arsenic vacancy near the HfO₂/GaAs(110) interface, GaAs side of interface 1 (upper (110) face, against HfO₂), 0.9 Å deep, coordinated by 3 Ga + 1 Hf; DFT (r2SCAN) (remark: one site in one model; one charge is only metastable; includes a wider rearrangement of the stack; not converged with the cell's size; the same calculation in HSE06 missed its lab check); thermodynamic charge transition level ε(+3/+1) referenced to the GaAs valence band maximum: -0.49 eV; thermodynamic charge transition level ε(+2/+1) referenced to the GaAs valence band maximum: -1.02 eV
an As dangling bond (backed by two Ga and one Al) with added H near the interface of Al2O3 on As-terminated GaAs(001), 1.0 Å into the GaAs from interface 2, the lower As-terminated (001) face of GaAs against Al2O3; HISS (remark: one site in one model; a lower structure may be missing; the same calculation in HSE06 missed its lab check); thermodynamic charge transition level ε(+2/0) referenced to the GaAs valence band maximum: 0.32 eV